Calculated properties

* CsRbPb2Sb2 (cesium rubidium lead antimonide) (P3m1): r2SCAN with spin–orbit coupling spin-splitting energy ΔE (VB) 230 meV, magnitude of the conduction-band spin splitting 360 meV
* intermetallic Rh4AgZnGa2 (P4/mmm): r2SCAN meta-GGA L* value 78, colour parameter a* -1, colour coordinate b* 2, C* (CIELAB color) 2
* Y2Zr (I4/mmm): r2SCAN meta-GGA real part of the dielectric constant at a wavelength of 633 nm -4.1, ε2 at 633 nm 17
* intermetallic MgNbZn6 (P4/mmm): r2SCAN meta-GGA ρλ figure of merit along the worst transport axis 17.4 ×10⁻¹⁶ Ω m²
* Li2PaSbO6 (R-3): r2SCAN meta-GGA splitting of the top two valence bands 0.44 eV
* Ba2YScO5 (barium yttrium scandium oxide) (Cmc21): r2SCAN meta-GGA elastic shear modulus 38.8 GPa, elastic modulus (E) 99.0 GPa, Poisson's ratio 0.27, density 5.45 g/cm³, hydrostatic bulk modulus 55.3 GPa, Ranganathan–Ostoja-Starzewski anisotropy index 2.5
* MnCo6As4 (P-6m2): r2SCAN meta-GGA electric field gradient Vzz at Mn -1.27 ×10²¹ V/m², (Vxx − Vyy)/Vzz at the Mn site 0.00, magnitude of the Mn quadrupole coupling constant 10.2 MHz, maximum manganese nuclear quadrupole resonance (NQR) frequency 3.05 MHz
* CaWO4 (calcium tungsten oxide) (P21/c): r2SCAN meta-GGA E_coh with spin-orbit coupling 6.23 eV/atom
* Mg10Ir19B16 (magnesium iridium boride) (I-43m), 193Ir nuclear gamma resonance (NGR) spectrum: r2SCAN meta-GGA site-averaged isomer shift δIS (rel. to Ir metal) 0.37 mm/s
* Li2LaTa2O7 (I4/mmm): r2SCAN meta-GGA real part of the dielectric constant at a wavelength of 633 nm 1.6, ε2 at 633 nm 0.68
* intermetallic Sc2Zr2Rh3 (R-3m): r2SCAN meta-GGA wavelength of the reflectance dip 470 nm, reflectance at the dip minimum 38 %
* SrAu3Sb (strontium gold antimonide) (Cmcm): r2SCAN+rVV10 C_abs/V of a small sphere in water (400–700 nm) 24 μm²/μm³, C_abs/V of a small sphere in water (700–1350 nm) 4.5 μm²/μm³